Simulation summary

rev-vdW-DF2 predicts that atomic phosphorus adsorbed as a layer on Rh(100) (1.16 nm² cell) (remark: a forced packing, past saturation) has an eΦ at an adsorbate coverage of 14.6 per nm² of 5.18 eV, a layer-averaged Bader charge of the adsorbates at a surface density of 14.6 nm⁻² of 0.11 e, an eΦ at an adsorbate coverage of 16.3 per nm² of 4.88 eV and a layer-averaged Bader charge of the adsorbates at a surface density of 16.3 nm⁻² of 0.09 e.
RPBE//r2SCAN+rVV10 gives (100)-oriented palladium with a clean surface (1.21 nm² cell) (remark: its electronic state is in doubt; r2SCAN+rVV10's magnetism here may be an artefact) a surface work function of 4.90 eV.
RPBE//r2SCAN+rVV10 predicts that N-covered Ag(111) at a coverage of 1.2 N atoms/nm², starting from the clean surface (0.86 nm² cell) (remark: r2SCAN+rVV10 missed its lab check on level shifts) has a surface work function of 4.61 eV and a work function change upon surface modification of 0.35 eV.
RPBE on rescaled r2SCAN geometries gives a freestanding 0.8-nm-diameter nanowire oriented along the [110] direction of AlOs (space group Pm-3m) (16 atoms per repeat, as Al8Os8) (remark: this method missed its lab check on elements' work functions; partly reconstructed from the ideal cut) a Φ of 4.21 eV.